First-principles data

transition-state theory on rev-vdW-DF2//r2SCAN+rVV10 gives the reaction phenol → OPh* + H* (by O-H scission, opening one of the surface's Si-O bonds) on SiOCH model surface of methylated a-SiO2 (2.8 Si-CH3/nm², 1.4 OH/nm²) (surface cell area 1.45 nm², p = 10 Pa) (remark: this method missed its lab check on sticking probabilities; one patch of a glass that a learned potential made; the product can fall back, so it assumes a further step that takes 1 s; the slab may have a lower form) a log10(net TOF / s⁻¹) at 150 °C, without competing reactions of -7.2, a log10(net TOF / s⁻¹) at 250 °C, without competing reactions of -8.4, a log10(net TOF / s⁻¹) at 350 °C, without competing reactions of -9.3 and a log10(net TOF / s⁻¹) at 450 °C, without competing reactions of -9.8.